* tetragonal Mn4BaAs2Te2 (space group I4/mmm): r2SCAN+rVV10 volume per atom 25.3 Å3/atom